According to r2SCAN, Th2IrAs2 in P63/mmc has a principal component of the electric field gradient at the thorium site of -1.38 ×10²¹ V/m², an unsigned quadrupole coupling constant (QCC) of Th of 104 MHz, a Th NQR frequency ν_NQR (highest line) of 31.1 MHz, a principal component of the electric field gradient at the iridium site of 33.1 ×10²¹ V/m² and an EFG asymmetry (Ir) of 0.00.
At the r2SCAN level, orthorhombic LaIrSn3 in Pmn2_1 shows a principal component of the electric field gradient at the iridium site of -7.80 ×10²¹ V/m² and an EFG asymmetry (Ir) of 0.78.
According to r²SCAN+rVV10, monoclinic CsAuSnSe3 in C2/m has a principal component of the electric field gradient at the gold site of -51.8 ×10²¹ V/m² and an EFG asymmetry (Au) of 0.07.
At the r2SCAN level, LaMg2Au4Zn in R-3m shows a principal component of the electric field gradient at the lanthanum site of -0.48 ×10²¹ V/m² and an unsigned quadrupole coupling constant (QCC) of La of 2.41 MHz.
According to r2SCAN, rhombohedral Li2PaPt2 in R-3m has a principal component of the electric field gradient at the platinum site of -25.4 ×10²¹ V/m² and an EFG asymmetry (Pt) of 0.00.
At the r²SCAN+rVV10 level, monoclinic TlHgAuTe2 in P2/c shows a principal component of the electric field gradient at the mercury site of -15.2 ×10²¹ V/m², an EFG asymmetry (Hg) of 0.83, an unsigned quadrupole coupling constant (QCC) of Hg of 143 MHz and a Hg NQR frequency ν_NQR (highest line) of 79.0 MHz.
At the r²SCAN+rVV10 level, trigonal RbKHgZnAs2 in P3m1 shows a principal component of the electric field gradient at the mercury site of 57.3 ×10²¹ V/m², an EFG asymmetry (Hg) of 0.00, an unsigned quadrupole coupling constant (QCC) of Hg of 537 MHz and a Hg NQR frequency ν_NQR (highest line) of 268 MHz.
According to r2SCAN, NaIrIn3 in Cmmm has a principal component of the electric field gradient at the iridium site of -8.03 ×10²¹ V/m² and an EFG asymmetry (Ir) of 0.86.
According to r2SCAN, Ir2AuSn4 in R-3m has a principal component of the electric field gradient at the iridium site of -9.52 ×10²¹ V/m², an EFG asymmetry (Ir) of 0.00, an unsigned quadrupole coupling constant (QCC) of Ir of 188 MHz, an Ir NQR frequency ν_NQR (highest line) of 93.9 MHz, a principal component of the electric field gradient at the gold site of -32.4 ×10²¹ V/m² and an EFG asymmetry (Au) of 0.00.
According to r2SCAN, monoclinic Ti8AuSn2 in C2/m has a principal component of the electric field gradient at the gold site of -31.8 ×10²¹ V/m², an EFG asymmetry (Au) of 0.49, an unsigned quadrupole coupling constant (QCC) of Au of 421 MHz and an Au NQR frequency ν_NQR (highest line) of 219 MHz.
According to r2SCAN, Ti3Au4Sn4 in I-42m has a principal component of the electric field gradient at the gold site of 4.71 ×10²¹ V/m², an EFG asymmetry (Au) of 0.12, an unsigned quadrupole coupling constant (QCC) of Au of 62.3 MHz and an Au NQR frequency ν_NQR (highest line) of 31.2 MHz.
At the r2SCAN level, NiIrZn in I4mm shows a principal component of the electric field gradient at the iridium site of 8.38 ×10²¹ V/m² and an EFG asymmetry (Ir) of 0.00.